Simulation summary

- NbMo3Se7Te (space group P3m1), +1% biaxial strain in the (0001) plane: GFN1-xTB (tight binding) E$_{strained}$ − E$_{unstrained}$ 1.616 meV/atom, mean in-plane stress σ$_∥$ (positive = tensile) 1.314 GPa
- ordered Hf$_{0.5}$Zr$_{0.5}$B$_2$ (space group P6/mmm), -3% biaxial strain in (10$\bar{1}$0), no Poisson relaxation: HSE06 computed band gap E$_g$ 0.00 eV
- Co$_2$N (space group Pbcn): PBEsol average DOS within approximately ±0.4 eV of the Fermi level 0.992 states/eV per atom, shear modulus (VRH average) 91.70 GPa, VRH Young's modulus 249.4 GPa, Poisson's ratio (Hill) 0.360, longitudinal acoustic velocity (polycrystalline average) 7.090 km s⁻¹, S-wave velocity of the polycrystalline material 3.316 km s⁻¹
- AgLi$_3$H$_4$Se$_4$ (space group P2), at the lattice parameters of NaLi$_3$H$_4$Se$_4$: HSE06 computed minimum direct band gap 3.307 eV
- Ni$_4$Co$_5$WMo$_2$ (space group Pmm2), at 4 GPa: r²SCAN average volume per atom 11.3 Å^3/atom
- Be$_2$Mg$_3$Se$_4$Te (space group R3m): HISS average volume per atom 23.5 Å^3/atom
- ZnIr$_7$ (space group Fm$\bar{3}$m): PET-MAD-S 1.6 (machine-learned potential) average volume per atom 14.1 Å^3/atom
- Ti$_2$Se (space group P6$_3$/mmc): r²SCAN a-axis length 3.284 Å, c-axis length 11.27 Å, crystallographic density D$_x$ 5.513 g/cm^3, average nearest-neighbor distance 2.592 Å